r²SCAN+rVV10 on rev-vdW-DF2 geometries run on unpassivated (110) face of rutile-structured GeO2, ordered monolayer of the phosphonic acid C18H39O3P (R-PO(OH)2 → RPO3H* + H*, R = octadecyl, H* on a surface anion), 3.74 × 10¹⁴ molecules/cm², 2 per cell (remark: not checked against measurements; sensitive to the slab's thickness; protons moved, so the layer isn't quite the equation's product) finished: grafting energy per molecule from the vapour onto the ungrafted surface (favourable when negative) = -4.43 eV
r²SCAN with semicore states run on amorphous oxide with a metal composition of In:Ga:Zn = 2:1:1, O atom (bonded to 1 In, 1 Ga and 1 Zn at 1.83 to 2.17 Å), pristine, quenched model 8 (remark: such values missed their lab check; a learned potential made the glass) finished: C_Q (e²qQ/h) of ¹⁷O = 2.25 MHz
ωB97M-V/C-PCM//B3LYP-D4 run on cleavage of Ge-O in Ge(OH)3-OH by aqueous H2O2 with retention of its O-O bond, 3 added explicit waters, c(etchant) = 1 mol/L, along the associative path (remark: this method missed its lab check; in ωB97M-V/SMD it lies below a neighboring minimum, so is no barrier from that side) finished: first transition-state free energy with respect to infinitely separated reactants (germanium–oxygen bond formation and hydrogen transfer, 25 °C) = 45.7 kJ/mol
r²SCAN molecular dynamics run on α-cristobalite SiO2(101) with 4.9 F per nm², then modified (O replaced by 2 F: 0.6 per nm²), recoil ejection of Si from the surface, kick along the outward normal to the Si atom and not to its ligands, which has 2 Si-O and 2 Si-F bonds to the surface or its ligands and lies 1.00 Å below the highest atom, 1.63 nm² cell at 0 K, one trajectory after a recoil of 20.26 eV, the departing fragment being the kicked atoms with any ligands that hung on them, less any that have broken away finished: fragment rise at 11.41 fs = 0.52 angstrom, fragment rise at 25.78 fs = 1.03 angstrom, fragment rise at 42.79 fs = 1.55 angstrom, fragment rise at 61.05 fs = 2.04 angstrom, fragment rise at 80.34 fs = 2.52 angstrom
r²SCAN on r²SCAN+rVV10 geometries run on HfS2 (P-3m1) with 5.56% of the S sites occupied by N (1.7×10²¹ cm⁻³), ordered uncharged dopants in a bulk layered crystal, r2SCAN+rVV10-optimized lattice of the undoped material, spin-orbit effects ignored (remark: the same calculation in HSE06 missed its lab check) finished: conductivity effective mass of the undoped host with the same number of holes in the rigid-band model = 0.879 m_0, unscreened plasmon energy of the undoped host at matched hole density in the rigid-band approximation (RBA) = 1.61 eV
HSE06 ΔSCF run on Ge(001) with an overlayer of GeO2, O atom (bonded to 2 Ge at 1.77 to 1.83 Å with an angle of 134°; 2.8 Å from the defect's centre; 4.8 Å into the amorphous GeO2 from the interface) at an O vacancy (charge 0; 3.5 Å into the amorphous GeO2 from the interface) in a stack (remark: atoms' shifts narrowly missed their lab check; one small model of the interface) finished: XPS binding-energy shift of O 1s from the same atom's defect-free value = -0.40 eV
r²SCAN+rVV10 run on tetragonal SrTiO3(001) in a reconstructed, hydroxylated SrO-terminated form with OH shared between two Sr and lattice OH, after adsorption of 0.8 HF nm⁻², 1.21 nm^2 surface supercell (remark: a rebuilt layer, which a real surface needn't reach) finished: vacuum level offset between the modified and unmodified surfaces (modified minus unmodified), referenced to the bulk-like region of the slab = 0.08 eV
HISS run on hexagonal lanthanum oxide [P-3m1], La-site Ge (GeLa), net magnetization 1 μB (q = 0), 0 μB (q = -1), metastable geometry for q = -1 (remark: one charge is never the lowest (negative U)) finished: mass-weighted atomic displacement between the relaxed 0 and -1 charge states = 4.94 amu^½ Å, largest atom displacement on changing charge state, 0/-1 = 0.65 angstrom
ωB97M-V//r²SCAN+rVV10 run on ZnF2(110) with one added ZnF2 unit, reaction ZnBr* + F* + HBr(g) → ZnBr2* + HF(g) at the added Zn atom (originally bonded to 5 F), 1.65 nm² cell (remark: not checked against measurements) finished: ligand uptake energy (negative = exothermic) = -0.46 eV
r²SCAN+rVV10 on rescaled r²SCAN geometries run on TaSi2 [P6222], B trapped at a vacancy of Ta (remark: not checked against measurements) finished: common logarithm of the vacancy content per matrix atom that puts half of the B in B–vacancy complexes at 100 °C = -10.3, common logarithm of the vacancy content per matrix atom that puts half of the B in B–vacancy complexes at 400 °C = -6.2, common logarithm of the vacancy content per matrix atom that puts half of the B in B–vacancy complexes at 800 °C = -4.2
LAK on r²SCAN geometries run on amorphous oxide with a metal composition of In:Ga:Zn = 2:3:1, O atom (bonded to 1 In and 2 Ga; to 3 Ga without the defect; 2.46 Å from the defect) at interstitial H (charge -1; as a hydroxyl; nearest metals Ga at 2.4 Å, Ga at 2.5 Å, In at 2.6 Å, Ga at 2.7 Å and In at 2.9 Å) (remark: such values missed their lab check; a learned potential made the glass; it may ionize in a larger cell; metals trap two of the electrons, and in HSE06 such forms are almost never as stable as charge +1) finished: C_Q (e²qQ/h) of ¹⁷O = 5.16 MHz
ωB97M-V/C-PCM//B3LYP-D4 run on reaction of SiH2(SiH3)-SiH3 with H2O2/NH3 in water (Si-Si bond oxidation, silicon cluster model), explicit solvation +3 H2O, 1 M etchant, components pre-bound, alternative to the lowest path located, stepwise oxidation (remark: this method missed its lab check; rough, as a constrained structure stands in for a saddle) finished: effective activation Gibbs energy at 25 °C (maximum rise above the lowest preceding minimum, reactants included) = 95.7 kJ/mol